Simulation summary

[r2SCAN+D3(BJ)-ATM] BaPdAgZn (R3m), (11-20) surface, 4.5 Å film: density of states within about 0.2 eV of the Fermi level = 0.444 states/eV per atom
[r2SCAN] tetragonal Mn4CrNb5(110) slab (P4/mmm, tetragonal), 8.6-Å-thick slab: density of states within about 0.2 eV of the Fermi level = 0.590 states/eV per atom, spin polarisation near the Fermi level = -36.02 %, largest spin moment on one atom = 3.159 μB
[r2SCAN] Ru2Mo, (0001)-oriented slab, ca. 13 Å thick, outermost ruthenium exchanged for nickel: density of states within about 0.2 eV of the Fermi level = 0.873 states/eV per atom
[vdW-DF-C09] hexagonal AuV4SiC2(11-20) slab (P-6m2, hexagonal), 7.3-Å-thick slab: density of states within about 0.2 eV of the Fermi level = 0.840 states/eV per atom
[HSE06] LaIr2In2 (I4/mmm), (100) surface, 6.4 Å film: density of states within about 0.2 eV of the Fermi level = 0.615 states/eV per atom
[PBEsol] Y4ScCu5 (P4/mmm), (110) surface, 7.2 Å film (remark: doubtful): density of states within about 0.2 eV of the Fermi level = 0.877 states/eV per atom
[PBEsol] tetragonal GaFeV (I4mm, tetragonal): density of states within about 0.2 eV of the Fermi level = 0.590 states/eV per atom, mean Fermi velocity = 1.984 10⁵ m/s, shear modulus (Hill average) = 90.89 GPa, Young's modulus (Hill average) = 237.1 GPa, elastic constant C11 = 324.9 GPa, elastic constant C12 = 123.7 GPa
[PBEsol] tetragonal Al2CuSe4(101) slab (I-42m, tetragonal), 9.5-Å-thick slab: density of states within about 0.2 eV of the Fermi level = 0.680 states/eV per atom
[N12] tetragonal CuNiNb6 (I4/mmm, tetragonal): density of states within about 0.2 eV of the Fermi level = 1.091 states/eV per atom
[SOGGA] SnIn2Rh2, (10-10)-oriented slab, thickness: approx. 8 Å, indexing: ordered cell, substitution: Al for outermost In (remark: doubtful): density of states within about 0.2 eV of the Fermi level = 0.504 states/eV per atom
[vdW-DF3-opt1] hexagonal SnCa3(0001) slab (P63/m, hexagonal), 11.0-Å-thick slab: density of states within about 0.2 eV of the Fermi level = 0.711 states/eV per atom
[HSE06] orthorhombic Al4CuPdSc2 (Amm2, orthorhombic): density of states within about 0.2 eV of the Fermi level = 0.228 states/eV per atom
[r2SCAN] monoclinic VTi2HfSe8 (P2/m, monoclinic), 2D sheet, layer count 1: density of states within about 0.2 eV of the Fermi level = 0.249 states/eV per atom, spin polarisation near the Fermi level = 67.22 %, largest spin moment on one atom = 1.394 μB
[HSE06] rhombohedral CuNiIrBa(11-20) slab (R3m, rhombohedral), 4.2-Å-thick slab: density of states within about 0.2 eV of the Fermi level = 0.285 states/eV per atom, spin polarisation near the Fermi level = -5.74 %, largest spin moment on one atom = 0.932 μB
[PBEsol] triclinic SnNi8As2(001) slab (P-1, triclinic), 18.0-Å-thick slab: density of states within about 0.2 eV of the Fermi level = 0.736 states/eV per atom
[PBEsol] IrMn2, (010)-oriented slab, approximately 7 Å thick (remark: not the ground state; doubtful): density of states within about 0.2 eV of the Fermi level = 1.048 states/eV per atom, spin polarisation near the Fermi level = -6.81 %, largest spin moment on one atom = 3.394 μB